Computed values

* D019 Co3Pt, neutral interstitial C (C_i), 24-atom supercell: DFT (PBEsol) largest displacement magnitude among host-lattice atoms 0.106 Å
* In7As3Sb4 (space group No. 12), Sn-on-In substitution (Sn_In) (next to 1 As and 5 Sb), substituted fraction x = 1/21: r²SCAN+SOC (remark: doubtful: it includes the strain energy of another functional's geometry) substitution energy 0.2 eV
* Li2TlMnBr6 (space group P-1), (100) surface, 10.4 Å film: DFT (r2SCAN) (remark: doubtful: the cells may differ in a second way, such as a distortion that only some of them made, so their differences needn't come from the stated change) ionization energy 6.7 eV
* Sr2Zn4GeSi3 (space group No. 115), neutral interstitial O (O_i), 30-atom supercell, referenced to the pure elements: hybrid DFT (HSE06) (remark: doubtful: it includes the strain energy of another functional's geometry) E_f -3.0 eV
* AuCoS2 (10-10) (space group No. 166), 9.6 Å thick film: DFT (r2SCAN) avg. NN distance rNN 2.214 Å, film thickness t from the outermost nuclear positions 8.769 Å, shortest interatomic contact 2.067 Å
* NiAu2, film with its surfaces parallel to the (001) planes, thickness ~13 Å, Ag replacing the outermost Au atoms: hybrid DFT (HSE06) electronic DOS in a window of about ±0.2 eV centered on the Fermi energy 0.270 states/eV per atom, spin polarisation near the Fermi level -2.05 %, maximum atom-resolved spin moment 1.008 μ_B
* L12 Pd3Sn (space group Pm-3m), Mg substituting for Sn, 1 in 8: hybrid DFT (HSE06) (remark: doubtful) total spin magnetic moment of the cell 0.250 μ_B, maximum atom-resolved spin moment 0.026 μ_B
* AlN (space group Fm-3m), Te substituting for Al, 1 in 27: DFT (r2SCAN) unit-cell parameter a 4.092 Å, average distance from the dopant site to its 6 nearest neighbors 2.229 Å, relative variation of the volume per atom 4.101 %
* NbRhNi (010) (space group No. 38), 7.2 Å thick film: mBEEF electronic DOS in a window of about ±0.2 eV centered on the Fermi energy 0.920 states/eV per atom
* CdZn3S4 (space group R3m), (11-20) surface, 7.7 Å film: DFT (LDA) electron affinity 4.1 eV
* Zr3NbCu2 (space group No. 123): PET-MAD-S 1.6 (machine-learned potential) lowest zone-center optical phonon frequency (negative if imaginary) 80.28 1/cm
* CaY2Ru (space group No. 123): rev-vdW-DF2 calculated band gap 0.0 eV
* CaMg5Se6 (space group No. 12), neutral Mg-site vacancy (V_Mg) (site 2 of 3), 36-atom supercell, referenced to the pure elements: DFT (LDA) (remark: doubtful: it includes the strain energy of another functional's geometry) E_f 4.6 eV
* Pt4Cd3Al (space group No. 69): DFT (r2SCAN) mean atomic volume 16 A^3/atom
* hafnium germanate (HfGeO4) (space group No. 141), (110) surface, 11.8 Å thick film: TASK electron affinity 2.7 eV
* CeRhPb (space group No. 189), neutral Rh-site vacancy (V_Rh) (next to 6 Ce and 3 Pb), 27-atom supercell: v2-sregTM total spin magnetic moment of the cell 4.485 μ_B, maximum atom-resolved spin moment 0.652 μ_B
* In4GaAsSb4 (11-20) (space group No. 160), 9.0 Å thick film: DFT (r2SCAN) ionization energy 4.9 eV
* Ti7Nb3Ga3Sb3 (space group No. 189), neutral Sb-site vacancy (V_Sb), 32-atom supercell, referenced to the pure elements: PET-OMat-S (machine-learned potential) E_f 3.5 eV
* Sc2Co3Al, film with its surfaces parallel to the (10-10) planes, ca. 9 Å thick, in the ordered crystal's own setting, outermost Co sites occupied by Ir: hybrid DFT (HSE06) magnetization M 0.6 μB/atom
* Ru5Ni3 (space group No. 156): DFT (r2SCAN) (remark: without LO-TO splitting) top zone-centre optical mode 282 1/cm
* Li5AuO4 (space group No. 12), P-on-O substitution (P_O), substituted fraction x = 1/16: MACE-MPA-0 (machine-learned potential) substitution energy 5.1 eV
* LiVSi2O6 pyroxene (001), 4.9 Å thick film: hybrid DFT (HSE06) (remark: doubtful: it includes the strain energy of another functional's geometry) surface energy per unit area 1.5 J/m2
* MgHg2Te3 (space group No. 44), Zn-on-Mg substitution (Zn_Mg), substituted fraction x = 1/5: GW (G0W0 from PBE) calculated largest spacing between adjacent energy levels near the Fermi level 0.520 eV, calculated E_LUMO − E_HOMO 0.520 eV
* Hf2V2SiGe (space group No. 63): SOGGA (remark: doubtful: it includes the strain energy of another functional's geometry) E_f -0.8 eV per atom
* CuCoS2 (space group No. 166): DFT (PBEsol) GH 36.51 GPa, VRH-averaged elastic modulus E 99.24 GPa, C11 167.6 GPa, C12 58.89 GPa, C13 81.87 GPa
* ScTi3AsP (space group No. 38): DFT (r2SCAN) volumetric mass density 5.005 g/cm^3, avg. NN distance rNN 2.645 Å, unit-cell parameter a 5.234 Å, b-axis length 5.231 Å, lattice parameter c 14.28 Å, mean As–neighbor distance (9 nearest neighbors) 2.682 Å
* TiPtAu (001) (space group No. 129), 8.5 Å thick film: DFT (r2SCAN) work function 5.0 eV
* CdI2 (space group P-3m1), sheet, 2 layers: DFT (LDA) cleavage energy 0.1 J/m2
* Cu4ZrS4 (space group I-42m), (001) surface, 21.4 Å film: DFT (LDA) (remark: doubtful: it includes the strain energy of another functional's geometry) surface energy per unit area 0.3 J/m2
* Sc3InAl2N6 (space group Pmmm), Ge substituting for Al, 1 in 8: r²SCAN+D3(BJ)-ATM (remark: doubtful) total spin magnetic moment of the cell 0.333 μ_B, maximum atom-resolved spin moment 0.070 μ_B
* Ca9Ag18Cd2Ga16 (space group No. 12), two solute atoms far from each other: r²SCAN+SOC (remark: doubtful: it includes the strain energy of another functional's geometry) pair binding energy (negative = bound) -0.025 eV
* Sn6As2Se3S (space group No. 2), neutral Se-site vacancy (V_Se) (site 2 of 2), 36-atom supercell: hybrid DFT (HSE06) electronic DOS in a window of about ±0.4 eV centered on the Fermi energy 0.273 states/eV per atom